Calculated properties

| Compound | Space group | Method | Calculated band gap [eV] |
|---|---|---|---|
| cubic strontium difluoride | Fm3̄m | GW (G0W0@PBE) | 10.25 |